DFT results

HISS predicts that a regular As-As bond with added H near the interface of Al2O3 on As-terminated In0.5Ga0.5As(001) (at a depth of 1.2 Å in In0.5Ga0.5As, measured from interface 1 between its upper As-terminated (001) face and Al2O3) (remark: one site in one model; shallow levels aren't counted; includes a wider rearrangement of the stack) has a stable charge state q for EF anywhere in the In0.5Ga0.5As band gap of 1 e.